Simulation summary

## Ca3LaY3O9 (R3)
PBEsol results
heat of formation: -3.27 eV atom⁻¹

## Ba2SeH2 (P-3m1)
r²SCAN+D4 results
heat of formation: -1.33 eV atom⁻¹

## BaSr3Cl4Br4 (I4mm)
r²SCAN+SOC results
heat of formation: -2.71 eV atom⁻¹

## ordered WSi0.5Ge1.5 (Amm2)
PBEsol results
heat of formation: -0.12 eV atom⁻¹

## MgZr2Al (I4/mmm)
PET-MAD-S 1.6 (machine-learned potential) results
heat of formation: -0.23 eV atom⁻¹

## ZrCoZn (Cmcm)
PBEsol results
heat of formation: -0.39 eV atom⁻¹

## Rb2CsKAg4S4 (C2/m)
SCAN+rVV10 results
heat of formation: -0.80 eV atom⁻¹

## ordered Zr0.5Ti0.5Au4 (P4/m)
r2SCAN results
heat of formation: -0.38 eV atom⁻¹

## MgV2S6 (C2/m)
MACE-MPA-0 (machine-learned potential) results
remark: doubtful: it relaxed to a cell whose proportions differ from the given one's by over 8%
heat of formation: -0.67 eV atom⁻¹

## Ca2MgCrO6 (I4/m)
r2SCAN results
heat of formation: -2.58 eV atom⁻¹

## CsYIn2Br6 (R3)
WC results
heat of formation: -1.62 eV atom⁻¹

## MgCdZn2TeSe3 (Cm)
PBEsol results
heat of formation: -0.69 eV atom⁻¹